Calculated properties

With r2SCAN+rVV10, we obtain for BaYTe2 in R-3m a Ba-5d N(E_F) per eV per Ba atom of 0.53, an Y-4d N(E_F) per eV per Y atom of 1.02, a Te-5s N(E_F) per eV per Te atom of 0.003 and a Te-5p N(E_F) per eV per Te atom of 0.063.

Calculations on rhombohedral YFe₂Co in R-3m with r²SCAN yield an Y-4d N(E_F) per eV per Y atom of 0.40, a Fe-3d N(E_F) per eV per Fe atom of 0.36 and a Co-3d N(E_F) per eV per Co atom of 0.29.

With r²SCAN, we obtain for orthorhombic IrAu₂Zn₈ in Immm an Ir-5d N(E_F) per eV per Ir atom of 0.40, an Au-5d N(E_F) per eV per Au atom of 0.043 and a Zn-3d N(E_F) per eV per Zn atom of 0.006.

Calculations on tetragonal Y₂Ru₅ZnB₂ in P4/mbm with r²SCAN yield an Y-4d N(E_F) per eV per Y atom of 0.28, a Ru-4d N(E_F) per eV per Ru atom of 1.34, a Zn-3d N(E_F) per eV per Zn atom of 0.053 and a B-2p N(E_F) per eV per B atom of 0.26.

With r²SCAN, we obtain for K2Au3 in Immm an Au-5d N(E_F) per eV per Au atom of 0.042.

Calculations on Ba2MgPtAu in P4/nmm with r²SCAN yield a Ba-5d N(E_F) per eV per Ba atom of 0.86, a Pt-5d N(E_F) per eV per Pt atom of 0.072 and an Au-5d N(E_F) per eV per Au atom of 0.046.

Calculations on tetragonal Sr₂Ir₄ZnSn₃ in P-4m2 with r²SCAN yield a Sr-4d N(E_F) per eV per Sr atom of 0.29, an Ir-5d N(E_F) per eV per Ir atom of 0.38, a Zn-3d N(E_F) per eV per Zn atom of 0.011, a Sn-5s N(E_F) per eV per Sn atom of 0.060 and a Sn-5p N(E_F) per eV per Sn atom of 0.29.

With r2SCAN+rVV10, we obtain for monoclinic MnTa₂Te₆ in C2/m a Mn-3d N(E_F) per eV per Mn atom of 0.17, a Ta-5d N(E_F) per eV per Ta atom of 0.86, a Te-5s N(E_F) per eV per Te atom of 0.010 and a Te-5p N(E_F) per eV per Te atom of 0.27.

With r²SCAN, we obtain for orthorhombic Mg₃Ru in Pmmn a Ru-4d N(E_F) per eV per Ru atom of 0.64.

Calculations on orthorhombic RhPdZnIn in Pmmm with r²SCAN yield a Rh-4d N(E_F) per eV per Rh atom of 0.35, a Pd-4d N(E_F) per eV per Pd atom of 0.084, a Zn-3d N(E_F) per eV per Zn atom of 0.006, an In-5s N(E_F) per eV per In atom of 0.044 and an In-5p N(E_F) per eV per In atom of 0.22.

With r²SCAN, we obtain for tetragonal Sc₅Ag in P4/mmm a Sc-3d N(E_F) per eV per Sc atom of 0.83 and an Ag-4d N(E_F) per eV per Ag atom of 0.057.

Calculations on cubic Y₄Ru₃ in I-43m with r²SCAN yield an Y-4d N(E_F) per eV per Y atom of 0.35 and a Ru-4d N(E_F) per eV per Ru atom of 0.39.

Calculations on YAg2Sn3Se6 in C2/m with r2SCAN+rVV10 yield an Ag-4d N(E_F) per eV per Ag atom of 0.13, an Y-4d N(E_F) per eV per Y atom of 0.19, a Sn-5s N(E_F) per eV per Sn atom of 0.27, a Sn-5p N(E_F) per eV per Sn atom of 0.066 and a Se-4p N(E_F) per eV per Se atom of 0.34.

Calculations on GdB6 in Pm-3m with r²SCAN yield a Gd-5d N(E_F) per eV per Gd atom of 0.35, a Gd-4f N(E_F) per eV per Gd atom of 0.28 and a B-2p N(E_F) per eV per B atom of 0.066.

Calculations on cubic Au₃Sb in Pm-3m with r²SCAN yield an Au-5d N(E_F) per eV per Au atom of 0.081, a Sb-5s N(E_F) per eV per Sb atom of 0.053 and a Sb-5p N(E_F) per eV per Sb atom of 0.48.

Calculations on monoclinic Eu₂Pt₂In in C2/c with r²SCAN yield a Eu-5d N(E_F) per eV per Eu atom of 0.36, a Eu-4f N(E_F) per eV per Eu atom of 0.66, a Pt-5d N(E_F) per eV per Pt atom of 0.18, an In-5s N(E_F) per eV per In atom of 0.039 and an In-5p N(E_F) per eV per In atom of 0.51.

With r²SCAN, we obtain for orthorhombic Y₇NiS₅ in Cmcm an Y-4d N(E_F) per eV per Y atom of 0.66, a Ni-3d N(E_F) per eV per Ni atom of 0.42 and a S-3p N(E_F) per eV per S atom of 0.068.

Calculations on orthorhombic Co₂NiRh in Pmma with r²SCAN yield a Co-3d N(E_F) per eV per Co atom of 0.80, a Ni-3d N(E_F) per eV per Ni atom of 0.94 and a Rh-4d N(E_F) per eV per Rh atom of 0.85.

With r²SCAN, we obtain for hexagonal NbNiZn in P-62m a Nb-4d N(E_F) per eV per Nb atom of 0.69, a Ni-3d N(E_F) per eV per Ni atom of 0.55 and a Zn-3d N(E_F) per eV per Zn atom of 0.012.

With r²SCAN, we obtain for monoclinic Mg₂Ag₃Zn₂ in C2/m an Ag-4d N(E_F) per eV per Ag atom of 0.030 and a Zn-3d N(E_F) per eV per Zn atom of 0.005.

Calculations on monoclinic Y₃Sc₇ in C2/m with r²SCAN yield an Y-4d N(E_F) per eV per Y atom of 1.11 and a Sc-3d N(E_F) per eV per Sc atom of 0.95.

Calculations on monoclinic Eu₂Sn₃O₈ in C2/m with r²SCAN yield a Eu-5d N(E_F) per eV per Eu atom of 0.018, a Eu-4f N(E_F) per eV per Eu atom of 2.78, a Sn-5s N(E_F) per eV per Sn atom of 0.033, a Sn-5p N(E_F) per eV per Sn atom of 0.005 and an O-2p N(E_F) per eV per O atom of 0.014.

With r²SCAN, we obtain for tetragonal YNi₄Pt₈ in I4/mmm an Y-4d N(E_F) per eV per Y atom of 0.26, a Ni-3d N(E_F) per eV per Ni atom of 1.19 and a Pt-5d N(E_F) per eV per Pt atom of 0.70.

Calculations on orthorhombic Ir₃Zn in Imm2 with r²SCAN yield an Ir-5d N(E_F) per eV per Ir atom of 0.51 and a Zn-3d N(E_F) per eV per Zn atom of 0.009.